Simulation summary

[DFT-HSE06] V_Ga near the Al2SiO5/GaN(0001) interface, 1.5 Å into the GaN from interface 2, the N face, (000-1), of GaN against Al2SiO5, at a site bonded to 4 N, Fermi level at the VBM of GaN, against α-Ga (remark: one site in one model; the defect moves or rebonds away from this site; a hybrid's energy for a metal is a doubtful reference; not checked against measurements): formation energy, charge state +2 = 3.00 eV, formation energy, charge state +1 = 4.85 eV
[rev-vdW-DF2] PtF on the (111) surface of platinum (remark: this method missed its lab check): formation energy relative to Pt(s), HF(g) and H2(g) = 1.02 eV
[HISS] interstitial hydrogen close to the interface of m-ZrO2(001) with amorphous SiO2, 1.5 Å into the amorphous SiO2 from interface 1, bonded to 1 O at charge +1, bonded to 1 Si at charge -1, Fermi level at the VBM of monoclinic ZrO2, against H2 molecules (remark: one site in one model; the H stays a proton, with its electrons on the stack's own atoms; not checked against measurements): formation energy, charge state 0 = 1.33 eV
[RPBE//rev-vdW-DF2] SiH2CH3* on iPr-amd-precovered Si-terminated CoSi2(111) (1.3 iPr-amd per nm²), 1.49 nm² cell, iPr-amd: N,N'-diisopropylacetamidinate (remark: the same calculation in rev-vdW-DF2 missed its lab check on clean surfaces): ΔE_form with CH4, SiH4 and H2 gases as the energy reference = 0.95 eV
[r²SCAN+rVV10//rev-vdW-DF2] CH2OH* on CO-precovered Ru(0001), 9.8 CO nm⁻², 1.02 nm² cell (remark: the same calculation in rev-vdW-DF2 missed its lab check on clean surfaces): ΔE_form with CH4, H2O and H2 gases as the energy reference = 0.74 eV, ΔΔE_ads vs. clean surface (positive = weaker binding) = 0.00 eV
[DFT-r2SCAN] an O vacancy near the interface of Al2O3 on Ga-terminated GaAs(001), 5.9 Å into the amorphous Al2O3 from interface 2, the lower cation-terminated (001) face of GaAs against Al2O3, at a site bonded to 3 Al, Fermi level at the VBM of GaAs, against O2 molecules (remark: one site in one model; includes a wider rearrangement of the stack; a lower structure may be missing; not checked against measurements): formation energy, charge state +2 = 3.81 eV
[DFT-HSE06] oxygen vacancy near the SiO2/Si(110) interface, 2.4 Å into the amorphous SiO2 from interface 1, at a site bonded to 2 Si, Fermi level at the VBM of Si, against O2 molecules (remark: one site in one model; not converged with the cell's size; not checked against measurements): formation energy, charge state +2 = 7.35 eV
[r²SCAN+rVV10//rev-vdW-DF2] CH2C(O)CC(CH)O on the (211) surface of iridium precovered with 3.7 oxygen atoms per nm², 1.09 nm² cell (remark: the same calculation in rev-vdW-DF2 missed its lab check on clean surfaces): ΔE_form with CH4, H2O and H2 gases as the energy reference = 6.61 eV, ΔΔE_ads vs. clean surface (positive = weaker binding) = 1.17 eV
[RPBE//rev-vdW-DF2] Ni(cyclo[CCHCHCHCH])(NO)/Ni2Al3(10-11) (Al-terminated) (remark: the same calculation in rev-vdW-DF2 missed its lab check; some starts fell apart, so it may be short-lived): ΔEf (vs. Ni(s), CH4(g), NH3(g), H2O(g), H2(g)) = 8.11 eV
[DFT-HSE06] interstitial H near the interface of SiO2 on GaN(1-100), 0.9 Å into the amorphous SiO2 from interface 2, bonded to 1 O at charge +1, bonded to 1 Si at charge -1, Fermi level at the VBM of GaN, against H2 molecules (remark: one site in one model; its depth differs with its charge; not checked against measurements): formation energy, charge state -1 = 3.76 eV
[DFT-r2SCAN] Hf on Si's site near the interface of monoclinic HfO2(001) on amorphous SiO2, 2.6 Å into the amorphous SiO2 from interface 2, at a site bonded to 4 O, Fermi level at the VBM of monoclinic HfO2, against hcp Hf and Si (remark: one site in one model; not checked against measurements): formation energy, charge state 0 = -0.76 eV
[DD-PBE0] one N atom replacing one O atom in amorphous In-Zn oxide (In:Zn atomic ratio 5:1), at an O site originally bonded to In at 2.05 Å, In at 2.09 Å, In at 2.09 Å, Fermi level at the conduction band minimum, against ½N2 and ½O2 (remark: a learned potential made the glass; not checked against measurements, and a related check on crystals missed; a single hole may be bound too weakly; one site in one model; may include the glass's own relaxation): formation energy of the defect in the 0 charge state = 4.60 eV
[HISS] interstitial O atom near the interface of a HfO2 layer on Si(001), 0.5 Å into the amorphous HfO2 from interface 1, the upper (001) face of Si against HfO2, bonded to 1 Hf + 2 Si at charge 0, bonded to 1 Hf + 1 Si at charge -2, Fermi level at the VBM of Si, against O2 molecules (remark: one site in one model; the defect moves or rebonds away from this site; not converged with the cell's size; not checked against measurements): formation energy, charge state 0 = -4.64 eV
[r²SCAN+rVV10//rev-vdW-DF2] Cu(C2H4) adsorbed on Al/Cu-terminated η2-CuAl(001) (axes b < c < a) (remark: the same calculation in rev-vdW-DF2 missed its lab check): formation energy relative to Cu(s), CH4(g) and H2(g) = 1.88 eV
[HISS] oxygen interstitial in a-InGaZnO4, at a site where it rests at charge 0 as a peroxide ion, with O bonded to Ga at 2.00 Å, Zn at 2.28 Å, and O bonded to Ga at 1.93 Å, Zn at 2.14 Å, In at 2.43 Å, Fermi level at the conduction band minimum, against ½O2 (remark: a learned potential made the glass; not checked against measurements, and a related check on crystals missed; one site in one model): formation energy of the defect in the -2 charge state = -2.09 eV
[r²SCAN+rVV10//rev-vdW-DF2] AlH(CH3)2I adsorbed on Al/Cu-terminated θ-CuAl2(101) (remark: the same calculation in rev-vdW-DF2 missed its lab check; a bond is so stretched that an adsorbate may be little more than its pieces; some starts fell apart, so it may be short-lived): reaction energy to form it from solid aluminum and gaseous CH4, HI and H2 = -1.65 eV
[rev-vdW-DF2] MoBr adsorbed on the Si-terminated Mo3Si(110) surface pre-covered by 8.9 O nm⁻², 1.35 nm² cell (remark: this method missed its lab check on clean surfaces; the surface itself rearranges; the layer rearranges into a lower form than its reference): formation energy relative to Mo(s), HBr(g) and H2(g) = -0.74 eV, ΔΔE_ads vs. clean surface (positive = weaker binding) = 0.18 eV
[DD-PBE0] an O vacancy in amorphous In-Sb oxide (In:Sb = 5:1), mean over sites, Fermi level at the conduction band minimum, against ½O2 (remark: a learned potential made the glass; not checked against measurements; some of its traps are shallow in r2SCAN, and may ionise in a larger cell; at some sites another trap is over 1 eV lower): formation energy of the defect in the 0 charge state = 3.07 eV
[r²SCAN+rVV10//rev-vdW-DF2] NH2NH on Mo(110) in the presence of preadsorbed acac (2.3 ligands/nm²), 1.75 nm² cell, acac: acetylacetonate (remark: the same calculation in rev-vdW-DF2 missed its lab check on clean surfaces; the layer has a lower arrangement that the search missed): formation energy referenced to gas-phase NH3 and H2 = 0.03 eV
[HISS] V_Al near the SiO2/Al0.25Ga0.75N interface on the polar faces of Al0.25Ga0.75N, 3.1 Å into the Al0.25Ga0.75N from interface 1, the metal face, (0001), of Al0.25Ga0.75N against SiO2, at a site bonded to 4 N, Fermi level at the VBM of Al0.25Ga0.75N, against fcc Al (remark: one site in one model; the defect moves or rebonds away from this site; not converged with the cell's size; a hybrid's energy for a metal is a doubtful reference; not checked against measurements): formation energy, charge state +3 = 6.07 eV
[r²SCAN+rVV10//rev-vdW-DF2] SiHI2 on the Si-terminated IrSi(011) surface (axes b < a < c) with a precoverage of 19.1 Ir per nm², 1.57 nm² cell (remark: the same calculation in rev-vdW-DF2 missed its lab check on clean surfaces; the surface itself rearranges; an adsorbed state may be short-lived): ΔE_form with HI, SiH4 and H2 gases as the energy reference = -4.44 eV
[RPBE//rev-vdW-DF2] Al(CH3)2 on the Al/Rh-terminated RhAl(110) surface at an initial Rh adatom coverage of 15.8 nm⁻², 1.01 nm² cell (remark: the same calculation in rev-vdW-DF2 missed its lab check on clean surfaces; an adsorbed state may be short-lived): formation energy relative to Al(s), CH4(g) and H2(g) = 0.20 eV, ΔΔE_ads vs. clean surface (positive = weaker binding) = -0.42 eV
[DFT-HSE06] interstitial O in amorphous In-Ga-Zn oxide (In:Ga:Zn = 3:1:2), at a site where it rests at charge 0 as a peroxide ion, with O bonded to Zn at 1.99 Å, In at 2.29 Å, In at 2.36 Å, and O bonded to In at 2.15 Å, In at 2.48 Å, Fermi level at the conduction band minimum, against ½O2 (remark: a learned potential made the glass; not checked against measurements, and a related check on crystals missed; a single hole may be bound too weakly; one site in one model): formation energy of the defect in the -1 charge state = 0.60 eV
[HISS] S vacancy in the near-interface region of amorphous SiO2 on a single MoS2 layer, 1.5 Å into the monolayer MoS2 from interface 2, at a site bonded to 3 Mo, Fermi level at the VBM of monolayer MoS2, against orthorhombic S8 (remark: one site in one model; includes a wider rearrangement of the stack; not converged with the cell's size; the defect moves or rebonds away from this site; not checked against measurements): formation energy, charge state 0 = 3.15 eV